Calculated properties

crystal & space group & observed & theory & result \\
\hline
C54 TiSi2 & #70 & density = 4.12 g/cm³ (C54, calculated from lattice constants, X-ray) & r2SCAN meta-GGA & volumetric mass density 4.12 g/cc; cohesive energy Ec 5.20 eV atom⁻¹; electronic DOS g(EF) 0.352 per eV per atom \\
ZnSr2TeO6 & #12 & - & r2SCAN meta-GGA & volumetric mass density 6.13 g/cc; ΔE vs. competing phases 6 meV atom⁻¹; cohesive energy Ec 4.67 eV atom⁻¹ \\
KCsTeO3 & #164 & - & r2SCAN meta-GGA & volumetric mass density 4.25 g/cc; ΔE vs. competing phases -3 meV atom⁻¹; cohesive energy Ec 3.69 eV atom⁻¹ \\
Co3Sc2Si & #166 & - & DFT (PBE) & volumetric mass density 5.99 g/cc; ΔE vs. competing phases 19 meV atom⁻¹; cohesive energy Ec 5.24 eV atom⁻¹; electronic DOS g(EF) 0.98 per eV per atom \\